{"compound": "trigonal lanthanum gold zinc arsenide (LaAuZnAs2)", "space_group": "P3m1, no. 156", "method": "PBEsol", "D(E) averaged from about 0.2 eV below to about 0.2 eV above EF [states/eV per atom]": 0.065}
{"compound": "Sc2PdSi2", "space_group": "P4/mbm", "system": "(100) surface, 12.6 Å film", "method": "LDA", "D(E) averaged from about 0.2 eV below to about 0.2 eV above EF [states/eV per atom]": 0.668}